First-principles data

Task: estimate the r2SCAN meta-GGA result for tetragonal Ba2 Ge4 Pt3 Rh1 [P-4m2, #115].
Answer: N(E_F) including spin-orbit coupling 0.58 per eV per atom

Q: What does r2SCAN meta-GGA give for YSc2MgPt2 [P-3m1]?
A: The N(E_F) including spin-orbit coupling is 0.68 per eV per atom and the cohesive energy with SOC is 4.98 eV atom⁻¹.